DFT results

When Os substituting for Zn in B4 ZnO (in its lowest form at each charge) is calculated with HSE06 (remark: the spin is unsure; not checked against measurements), the transition level above the valence band top at a hydrostatic volume change of -1.5% (+2/+1) is 2.427 eV, the transition level above the valence band top at -2% biaxial strain in the (001) plane (+2/+1) is 2.483 eV, the transition level above the valence band top at +2% biaxial strain in the (001) plane (+2/+1) is 2.457 eV, the transition level above the valence band top at -1% strain under uniaxial stress along [100] in the most favourable orientation (+2/+1) is 2.423 eV and the transition level above the valence band top at +1% strain under uniaxial stress along [100] in the most favourable orientation (+2/+1) is 2.400 eV.
We ran r²SCAN on interstitial O near the interface of amorphous ZrO2 on amorphous Al2O3 (5.3 Å into the amorphous ZrO2 from interface 1, bonded to 1 O + 2 Zr at charge +2, bonded to 3 Zr at charge -2, Fermi level at the VBM of amorphous ZrO2, against O2 molecules) (remark: one site in one model; the defect moves or rebonds away from this site; not checked against measurements) and found that its formation energy (charge +2) is -0.15 eV.
When a complex of Cl at an interstitial site and substitutional Se in c-Si (charge 0, spin 1/2, about Cs symmetry, nucleus: Si with 1 Cl at 2.06 Å and 3 Si at 2.32 to 2.33 Å, 4.76 Å from the atom with the most spin) is calculated with PBEsol on HSE06 geometries (remark: probably depends on the cell's size; sensitive to the k-mesh; the isotropic part lacks core polarization), the isotropic ²⁹Si hyperfine coupling a is -16.3 MHz and the axial ²⁹Si hyperfine coupling b (A∥ = a + 2b) is -0.92 MHz.
We ran r²SCAN on Ga substituting for Ir in IrO₂ in P4₂/mnm (rich limits set by the pure elements or spontaneous vacancies, ignoring other compounds) (remark: not checked against measurements) and found that its solution energy (Ir-rich, Ga from bulk Ga) is -2.66 eV and its solution energy (O-rich, Ga from bulk Ga) is -5.52 eV.
We ran r²SCAN on NbC in Fm3̄m (in tension along [110], other stresses relaxed) (remark: past the first instability in r2SCAN) and found that its transverse strain (along [001], at 10% tensile strain) is -1.6 %, its transverse strain (along [001], at 12.5% tensile strain) is -1.9 %, its transverse strain (along [001], at 15% tensile strain) is -2.4 %, its transverse strain (along [001], at 17.5% tensile strain) is -2.9 %, its transverse strain (along [001], at 20% tensile strain) is -3.3 % and its transverse strain (along [001], at 22.5% tensile strain) is -3.7 %.
We ran HSE06 on a complex of N substituting for O and Mg substituting for Ti in anatase (TiO₂) (charge 0, spin 1/2, about Cs symmetry, nucleus: Ti with 5 O at 1.85 to 2.11 Å and 1 N at 1.95 Å, 1.95 Å from the atom with the most spin) and found that its isotropic ⁴⁷Ti hyperfine coupling a is 3.95 MHz, its axial ⁴⁷Ti hyperfine coupling b (A∥ = a + 2b) is 0.26 MHz, its quadrupole coupling eQVzz/h of ⁴⁷Ti is 27.5 MHz, its field-gradient asymmetry η is 0.15, its net spin on the atom (in its Voronoi cell) is -0.023 electrons and its net s spin on the atom (in its PAW sphere) is -0.002 electrons.
When the reaction Mo(CH2CHCH2)Cp(CO)2* + H* → Mo(CH2CHCH2)(CO)2* + CpH* on Mo(110) precovered with 11.4 H per nm² (1.75 nm² cell) is calculated with r²SCAN+rVV10//rev-vdW-DF2 (remark: the same calculation in rev-vdW-DF2 missed its lab check on clean surfaces' barriers; an adsorbed state may be short-lived; the barrier may be too high, as the path starts above the reactants' lowest state; only an estimate, as no saddle converged), the activation barrier from the separately adsorbed reactants is 3.26 eV.
When As substituting for Zr in monoclinic ZrO₂ (net spin 0 μB at charge +1 and 1 μB at charge 0) is calculated with DD-r²SCAN (remark: one charge is never the lowest (negative U); one vibration describes it poorly; the carrier changes its orbital on the way; the host also self-traps holes; such barriers missed their lab check, and real ones can be far lower), the classical capture barrier from the configuration-coordinate curves (hole capture at charge 0) is 0.44 eV and the Marcus capture barrier (hole capture at charge 0) is 0.11 eV.
We ran RPBE ΔSCF on r²SCAN+rVV10 geometries on an O atom (in C5H13O2Si; bonded to C and Si, and to W of the surface; one of 2 alike) of reacted Si(nPr)(OMe)3 (split into C5H13O2Si (on W) and CH3O (on W)) on W(110) (clean surface) (coverage 0.67 per nm²) (remark: its lab check passed, but had no case like this; other products may be lower) and found that its core-level O 1s binding energy (from the Fermi level, calibrated to one measured line) is 532.43 eV.
When a freestanding (111) thin film (t = 0.71 nm) of Ag in Fm3̄m (3 atomic layers, with 6.9 H atoms/nm² adsorbed in an ordered layer on the top face) is calculated with PBEsol on rescaled r²SCAN geometries, the density of states at the Fermi level (per atom of the conductor) is 0.241 states/(eV atom).
We ran ωB97M-V/C-PCM//B3LYP-D4 on the oxidation of the Ge–Si bond in Ge(OSiH₃)₂(SiH₃)-SiH₃ (a cluster model of native-oxide-covered SiGe) by aqueous H₂O₂ (3 further explicit waters, etchant at 1 mol/L, multistep oxidation) (remark: this method missed its lab check; the change with temperature is unreliable; ωB97M-V's barriers for Ge and SiGe are far above those from measured etch rates) and found that its log10 of the Eyring rate per bond in s⁻¹ (80 °C, 1 mol/L of etchant) is -2.0.
We ran PBE0-D3(BJ) on r²SCAN+rVV10 geometries on the reaction Mg-O + HF → Mg-F + H-O of one molecule with one Mg-O bond in amorphous MgAl2O4 (at one 2.01 Å bond picked for a low transition state, with the attacked Mg bonded to 5 O, and the leaving O to 2 Al and 1 Mg at angles of 98° and 151° to the bond) (remark: barely checked against measurements; a learned potential made the glass; other bonds change too; probably about 0.2 eV too low, to judge by coupled cluster on molecules; the search is unsure in glasses with a metal; includes the molecule's move from another atom, where it may react more easily; the attacked bond doesn't fully break) and found that its activation barrier (from the molecule's lowest state beside the bond) is 0.12 eV.
We ran r²SCAN+rVV10//rev-vdW-DF2 on H₂/PtSi(011) (b < a < c setting, Si-terminated) with 15.8 Si/nm² preadsorbed (1.58 nm² cell) (remark: the same calculation in rev-vdW-DF2 missed its lab check on clean surfaces; an adsorbed state may be short-lived; the search may have missed a lower arrangement of the layer) and found that its change in adsorption energy from the clean surface (positive if weaker) is -0.02 eV.
We ran ωB97M-V/SMD//B3LYP-D4 on the aqueous-phase oxidation of AlCl₂(H₂O)-NH₂ (a model cluster for AlN) with H₂O₂ at the Al-N bond (3 further explicit waters, etchant at 1 mol/L, multistep oxidation) (remark: this method missed its lab check; includes the metal's uptake of water; the metal may hold too few waters) and found that its electronic energy of the reactant complex relative to the separated reactants is -73.3 kJ/mol, its electronic energy of the first transition state relative to the separated reactants (Al-O forms and H transfer) is -6.0 kJ/mol, its electronic energy of the intermediate relative to the separated reactants (with the bond whole and a new group other than water on the metal) is -67.3 kJ/mol and its electronic energy of the product complex relative to the separated reactants is -156.4 kJ/mol.
We ran r²SCAN on (100) cleavage of InAs in F4̄3m (cut between atomic planes 1.53 Å apart, with In outermost on one side and As on the other) (remark: not checked against measurements; may depend on the slab's thickness) and found that its rigid work of separation (both faces together, unrelaxed) is 2.99 J/m² and its rigid work of separation per broken bond is 1.74 eV.
We ran TASK on Zn in place of Si near the interface of amorphous SiO₂ atop amorphous InGaZnO₄ in model 2 (1.6 Å into the amorphous SiO2 from interface 2, at a site bonded to 4 O) (remark: one site in one model; shallow levels aren't counted; includes a wider rearrangement of the stack) and found that its stable charge with the Fermi level at the VBM of amorphous InGaZnO4 is 1 e and its stable charge with the Fermi level at the CBM of amorphous InGaZnO4 is -2 e.
When an O atom (bonded to 1 In, 2 Ga and 1 Zn; 2.83 Å from the defect) at an O vacancy (charge +2; the missing O was bonded to 2 Ga and 1 Zn; nearest metals Ga at 2.1 Å, Ga at 2.4 Å, Ga at 2.8 Å, Ga at 3.0 Å and Zn at 3.2 Å) in non-crystalline In–Ga–Zn oxide with [In]:[Ga]:[Zn] = 1:4:1 is calculated with r²SCAN (remark: such values missed their lab check; a learned potential made the glass), the quadrupole coupling C_Q of ¹⁷O is -2.75 MHz and the field-gradient asymmetry η is 0.75.
We ran RPBE on B at the Σ13 (320)[001] symmetric tilt grain boundary in fcc Cu (1.45 solute atoms per nm²) (remark: the same calculation in r2SCAN missed its lab check) and found that its segregation energy from its most stable site in bulk Cu (negative if bound) (most stable site) is -1.25 eV.
We ran ωB97M-V/SMD//B3LYP-D4 on the aqueous cleavage of the Ti-N bond of TiF3-NHTi(OH)3 (a cluster model of the oxidised surface of a nitride of Ti) by HCl (3 further explicit waters, etchant at 1 mol/L, its parts already together, a path on which the metal first binds the new group) (remark: this method missed its lab check; includes the metal's uptake of water; the metal may hold too few waters; forms with a further bridge, which can be much lower, were left out) and found that its electronic energy of the reactant complex relative to the separated reactants is -176.3 kJ/mol, its electronic energy of the first transition state relative to the separated reactants (Ti-Cl forms) is -145.5 kJ/mol, its electronic energy of the intermediate relative to the separated reactants (with the bond whole and a new group other than water on the metal) is -179.7 kJ/mol, its electronic energy of the second transition state relative to the separated reactants (Ti-N breaks) is -131.4 kJ/mol and its electronic energy of the product complex relative to the separated reactants is -223.6 kJ/mol.
We ran r²SCAN+rVV10 on rev-vdW-DF2 geometries on an ordered monolayer of the phosphonic acid C8H19O3P (R-PO(OH)2 → RPO3H* + ½ H2, R = octyl) on bare Pd(111) (4.36 molecules per nm², 2 per cell) (remark: this kind of calculation missed its lab check; r2SCAN+rVV10's magnetism here may be an artefact; such changes were mostly too negative) and found that its change in work function on coating is -1.22 eV.
We ran PBEsol on r²SCAN geometries on Cr substituting for Ni in Ni₃Si in Pm3̄m (remark: not checked against measurements) and found that its solution energy (against bulk Cr and bulk Ni) is 1.05 eV.
When Al on Y's site in cubic Y2O3 in Ia-3 (on the Y site with 6 O neighbours at a mean 2.28 Å, net spin 0 μB at charge 0 and 1 μB at charge -1) is calculated with DD-r²SCAN, the transition level above valence band (0/-1) is 6.03 eV and the transition level below conduction band (0/-1) is 0.78 eV.
We ran r²SCAN+rVV10 on the reaction O-GaEt2* + OH → O-GaEt(OH)* + Et (ligand's substitution by a radical; following O-H* + GaEt3 → O-GaEt2* + C2H6; the grafted Ga is bonded to one O and one OH of the surface) on hydroxylated α-cristobalite SiO₂(101) with 4.9 single silanols per nm² (1.63 nm² cell) (remark: an electron probably moves on adsorption; the surface has already gained unpaired spins) and found that its zero-point correction to the adsorption energy before reaction is 0.09 eV.
When F_O in a-InGaZnO₄ (at an O site originally bonded to Zn at 1.92 Å, Zn at 1.95 Å, In at 2.09 Å, Zn at 2.22 Å) is calculated with DD-PBE0 (remark: a learned potential made the glass; not checked against measurements; one site in one model), the Fermi level, counted upwards from the conduction band minimum, at which the ion takes two electrons and parts into a neutral O vacancy and a distant ion (charge +1) is 0.04 eV.